Task: estimate the ωB97M-V//r²SCAN+rVV10 result for the ligand transfer F* + Al(CH3)3 → CH3* + AlF(CH3)2, which hands CH3 to a top Ga atom (originally bonded to 3 F and 2 O) on fluorinated β-Ga2O3(010), with 11.6 F per nm² (1.37 nm² cell) (remark: not checked against measurements; the surface is metastable, as it has a lower form).
Answer: energy of the most strongly bound state found relative to the separated reactants -3.58 eV and energy change from the most tightly bound state found to the separated products 2.47 eV

Task: estimate the HSE06-D3(BJ)//r²SCAN+rVV10 result for the ligand transfer F* + SiCl3(CH3) → Cl* + SiFCl2(CH3), which hands Cl to a top Al atom (originally bonded to 2 O and 2 F) on fluorinated α-Al2O3(0001) with 10.2×10¹⁴ F/cm² (surface unit cell of 1.37 nm²) (remark: not checked against measurements; the starting site has a lower form).
Answer: energy of the most strongly bound state found relative to the separated reactants -1.07 eV and energy change from the most tightly bound state found to the separated products 0.73 eV